{"compound": "orthorhombic lanthanum tantalate", "system": "tin-for-tantalum substitution, 1 in every 4 substituted", "method": "PBE0-1/3", "remark": "doubtful", "computed largest energy gap near the Fermi level [eV]": 3.991}